First-principles data

crystal & space group & system & experiment & functional & remark & result \\
\hline
Ba$_{5}$Sr$_{4}$ & I4/mmm, no. 139 & (1 0 0) slab, 21.5 Å thick layer & - & hybrid DFT (HSE06) & - & work function 2.38 eV \\
YCoSn & Pnma, no. 62 & (1 0 0) slab, 3.6 Å thick layer & - & EV93 & - & electron affinity (EA) 2.95 eV \\
Ga$_{2}$TeSe & C2/m, no. 12 & atomically thin sheet, 3-layer slab & - & rVV10 & - & CBM effective mass 0.14 m0 \\
MgAg$_{2}$SiSSe$_{3}$ & Cm, no. 8 & (0 1 0) slab, 12.2 Å thick layer & - & DFT-PBEsol & - & surface energy γ 0.43 J m⁻² \\
Rh$_{2}$AgSn$_{2}$ & P4/mbm, no. 127 & (1 0 1) slab, 11.4 Å thick layer & - & BEEF-vdW & - & work function 4.56 eV \\
SrCaCu$_{2}$O$_{4}$ & I4/mmm, no. 139 & - & - & DFT (r2SCAN) & - & transverse elastic wave velocity in the polycrystal 3.726 km/s; θ$_{D}$ from elastic constants 531.1 K \\
RbKBa$_{4}$Bi$_{2}$O$_{10}$ & C2/m, no. 12 & - & - & DFT-PBEsol & - & average high-frequency dielectric constant 4.372; isotropically averaged refractive index n(λ → ∞) 2.091 \\
HfZrCu$_{3}$ & Cmcm, no. 63 & (0 0 1) slab, 8.4 Å thick layer & - & vdW-DF3-opt2 & - & theoretical E$_{g}$ 0.00 eV \\
YPt$_{3}$P & I4mm, no. 107 & Y$_\text{Pt}^{×}$ defect (12-fold site), simulation box of 25 atoms & - & DFT (r2SCAN) & - & maximum change in position of a host atom 0.179 Å \\
TiMn$_{2}$Ge & Fm-3m, no. 225 & - & - & GAM & doubtful & electronic DOS in a window of about ±0.4 eV centered on the Fermi energy 0.758 states/eV per atom; degree of spin polarisation around E$_{F}$ -20.43 %; largest on-site spin moment 3.022 μB \\
MnFePd2PtNi3 & Pmmm & - & - & SOGGA11 & doubtful: it includes the strain energy of another functional's geometry & excess enthalpy over a mechanical mixture of Pmmm MnFePt$_{3}$Ni$_{3}$ and Pmmm MnFePd$_{3}$Ni$_{3}$ 4.739 meV atom⁻¹ \\
Ta & P6$_{3}$/mmc, no. 194 & (0001) slab, 13.7 Å thick layer & Ta (phase not stated): mean surface energy = 2.5 J/m² (at melting point) & DFT-PBEsol & - & surface energy γ 3.66 J m⁻² \\
LaTiSb$_{2}$ & P4/nmm, no. 129 & V$_\text{Ti}^{×}$ defect, 32 atoms per supercell, pure elements as reference & - & DFT (r2SCAN) & - & defect formation energy 1.27 eV \\
ZrIrCuAl & F-43m & (110) surface, 4.4 Å film & - & MS1 & - & electronic DOS in a window of about ±0.2 eV centered on the Fermi energy 1.026 states/eV per atom \\
W$_{4}$Mn & I4/m, no. 87 & (1 0 0) slab, 3.4 Å thick layer & - & HISS & - & theoretical E$_{g}$ 0.00 eV \\
keithconnite (Pd$_{20}$Te$_{7}$) & - & Bi$_\text{Pd}$ defect (site 3 of 4), on 1 of 20 sublattice sites & - & DFT (r2SCAN) & - & electronic DOS in a window of about ±0.4 eV centered on the Fermi energy 0.446 states/eV per atom \\
Zr$_{4}$TiC$_{5}$ & I4/mmm, no. 139 & (1 1 0) slab, 6.9 Å thick layer & - & HISS & - & electronic DOS in a window of about ±0.2 eV centered on the Fermi energy 0.064 states/eV per atom \\
ThNCl & P4/nmm, no. 129 & (1 0 1) slab, 10.5 Å thick layer & - & DFT (r2SCAN) & doubtful: the cell's symmetry or starting geometry may have kept it from a lower structure & surface energy γ 1.11 J m⁻² \\
Sn$_{5}$As$_{4}$P & I4/mmm, no. 139 & - & - & DFT-PBEsol & doubtful & electronic DOS in a window of about ±0.2 eV centered on the Fermi energy 0.402 states/eV per atom \\
Mg$_{2}$In$_{9}$Ga & P4/mmm, no. 123 & In$_\text{i}^{×}$ defect, simulation box of 24 atoms & - & optB88-vdW & doubtful & electronic DOS in a window of about ±0.4 eV centered on the Fermi energy 0.388 states/eV per atom \\
Co$_{3}$Pd & I4/mmm, no. 139 & - & - & PET-OMat-S (machine-learned potential) & - & Voigt–Reuss–Hill shear modulus 77.68 GPa; Hill-averaged Young's modulus 200.2 GPa; C$_{11}$ 213.8 GPa; C$_{12}$ 133.9 GPa; C$_{13}$ 123.6 GPa; C$_{33}$ 232.5 GPa \\
SrY$_{2}$F$_{8}$ & P4/mmm, no. 123 & - & - & SCAN+rVV10 & - & theoretical maximum gap around the Fermi energy 7.422 eV; theoretical HOMO-LUMO energy gap ΔE$_{HL}$ 7.422 eV \\
Ba$_{4}$Sr$_{8}$MgIn$_{3}$ & I4mm, no. 107 & - & - & DFT-PBEsol & - & heat of formation -0.19 eV atom⁻¹ \\
TiRh$_{5}$ & Cmmm, no. 65 & (1 0 0) slab, 3.8 Å thick layer & - & DFT (r2SCAN) & - & electronic DOS in a window of about ±0.2 eV centered on the Fermi energy 1.690 states/eV per atom \\